DFT results

r2SCAN predicts that Y3Cu2Zn4 in C2/m has a Fermi-level DOS projected onto Y 4d orbitals (per eV per Y atom) of 1.36, a Fermi-level DOS projected onto Cu 3d orbitals (per eV per Cu atom) of 0.12 and a Fermi-level DOS projected onto Zn 3d orbitals (per eV per Zn atom) of 0.012.

r2SCAN gives Hf2IrCu in P21/m a Fermi-level DOS projected onto Hf 5d orbitals (per eV per Hf atom) of 0.61, a Fermi-level DOS projected onto Ir 5d orbitals (per eV per Ir atom) of 0.15 and a Fermi-level DOS projected onto Cu 3d orbitals (per eV per Cu atom) of 0.086.

r2SCAN predicts that FePt6Sn in P4/mmm has a Fermi-level DOS projected onto Fe 3d orbitals (per eV per Fe atom) of 0.11, a Fermi-level DOS projected onto Pt 5d orbitals (per eV per Pt atom) of 0.59, a Fermi-level DOS projected onto Sn 5s orbitals (per eV per Sn atom) of 0.009 and a Fermi-level DOS projected onto Sn 5p orbitals (per eV per Sn atom) of 0.063.

r2SCAN predicts that LaRhPdSb2 in P4/nmm has a Fermi-level DOS projected onto La 5d orbitals (per eV per La atom) of 0.42, a Fermi-level DOS projected onto La 4f orbitals (per eV per La atom) of 0.10, a Fermi-level DOS projected onto Rh 4d orbitals (per eV per Rh atom) of 0.39, a Fermi-level DOS projected onto Pd 4d orbitals (per eV per Pd atom) of 0.24, a Fermi-level DOS projected onto Sb 5s orbitals (per eV per Sb atom) of 0.057 and a Fermi-level DOS projected onto Sb 5p orbitals (per eV per Sb atom) of 0.30.

r2SCAN predicts that ZrPdCuIn in F-43m has a Fermi-level DOS projected onto Zr 4d orbitals (per eV per Zr atom) of 0.79, a Fermi-level DOS projected onto Pd 4d orbitals (per eV per Pd atom) of 0.15, a Fermi-level DOS projected onto Cu 3d orbitals (per eV per Cu atom) of 0.14, a Fermi-level DOS projected onto In 5s orbitals (per eV per In atom) of 0.013 and a Fermi-level DOS projected onto In 5p orbitals (per eV per In atom) of 0.26.

r2SCAN predicts that Mg3NiAu4 in P4/mmm has a Fermi-level DOS projected onto Ni 3d orbitals (per eV per Ni atom) of 1.22 and a Fermi-level DOS projected onto Au 5d orbitals (per eV per Au atom) of 0.060.

r2SCAN gives Sc12Co6Cu in Im-3 a Fermi-level DOS projected onto Sc 3d orbitals (per eV per Sc atom) of 0.69, a Fermi-level DOS projected onto Co 3d orbitals (per eV per Co atom) of 0.49 and a Fermi-level DOS projected onto Cu 3d orbitals (per eV per Cu atom) of 0.041.

r2SCAN+rVV10 gives Cs3PbNp3S8 in R-3m a Fermi-level DOS projected onto Pb 6s orbitals (per eV per Pb atom) of 0.00, a Fermi-level DOS projected onto Pb 6p orbitals (per eV per Pb atom) of 0.018, a Fermi-level DOS projected onto Np 6d orbitals (per eV per Np atom) of 0.066, a Fermi-level DOS projected onto Np 5f orbitals (per eV per Np atom) of 1.28 and a Fermi-level DOS projected onto S 3p orbitals (per eV per S atom) of 0.032.